First-principles data

Q: What does DFT (r2SCAN) give for LiSnF₃ [#160]?
A: The avg. Bader vol. (Li) is 3.0 Å³, the avg. Bader vol. (Sn) is 21.4 Å³ and the avg. Bader vol. (F) is 14.2 Å³.

Q: What does r²SCAN+rVV10 give for C₂₀H₂₀N₄O₁₈Tb₂ [#2]?
A: The second-order elastic constant C11 is 52.2 GPa, the second-order elastic constant C12 is 21.4 GPa, the second-order elastic constant C13 is 22.7 GPa, the second-order elastic constant C22 is 58.6 GPa, the second-order elastic constant C23 is 7.9 GPa and the second-order elastic constant C33 is 75.0 GPa.

Task: estimate the DFT (r2SCAN) result for Y₂Pd₃Pt₃ [#47].
Answer: Pd–Pt nearest-neighbor distance 2.88 Å, minimum Pt–Pt interatomic distance 2.88 Å and Y–Pd nearest-neighbor distance 2.88 Å

Task: estimate the DFT (r2SCAN) result for Th₃B₂N₃ [#65].
Answer: N(EF) with SOC 0.31 per eV per atom

Q: What does DFT (r2SCAN) give for SrPtTeO₆ [#149]?
A: The compression modulus is 108 GPa.

Q: What does r²SCAN+U+rVV10 give for CsKMnI4 [P21/m]?
A: The Mn spin moment magnitude (with SOC) is 4.49 Bohr magnetons.

Q: What does DFT (r2SCAN) give for Zr₆IrSb₂ [#189]?
A: The compression modulus is 126 GPa.

Task: estimate the r²SCAN+rVV10 result for C₁₆H₁₆N₂O₁₀Zn [#1].
Answer: valence-band density-of-states effective mass 13 m0, valence-band effective DOS at 300 K 1.2e+21 per cm³ and E(VB) − E(VB−1) 0.01 eV

Q: What does DFT (r2SCAN) give for Ni₅Pt₂Ga₂ [#12]?
A: The worst-axis resistivity scaling figure of merit ρ0 × λ is 14.6 ×10⁻¹⁶ Ω m² and the charge-current spin polarization Pj is 52 %.

Q: What does DFT (r2SCAN) give for LaAuSn2 [Immm]?
A: The real part of the dielectric function at 633 nm is 2.8 and the optical dielectric constant (imaginary part, 633 nm) is 20.

Q: What does DFT (r2SCAN) give for TlPt₂S₃ [#164]?
A: The valence-band hole effective mass within the ab plane is 0.88 m0 and the hole effective mass along c is 0.44 m0.

Task: estimate the DFT (r2SCAN) result for Pd₈Cu₂Ga [#12].
Answer: g(EF) 0.85 per eV per atom

Task: estimate the DFT (r2SCAN) result for LaCoGa2 [Cmmm].
Answer: ⟨q_Bader⟩(La) 1.47 e, ⟨q_Bader⟩(Co) -0.53 e and ⟨q_Bader⟩(Ga) -0.47 e

Q: What does DFT (r2SCAN) give for CaZn2 [Fd-3m]?
A: The Ca 3d PDOS at EF (states/eV/Ca atom) is 0.72 and the Zn 3d PDOS at EF (states/eV/Zn atom) is 0.008.

Task: estimate the DFT (r2SCAN) result for AuZn₃ [#194].
Answer: L* (CIELAB colour) 82, CIELAB a* -4, b* coordinate in CIELAB colour space -8 and C*ab 9

Task: estimate the hybrid DFT (HSE06) result for ullmannite-type BiIrTe.
Answer: calculated smallest direct band-gap energy Eg,dir 1.24 eV, calculated SOC-corrected band gap 0.87 eV and calculated lowest direct energy gap with spin–orbit effects 1.12 eV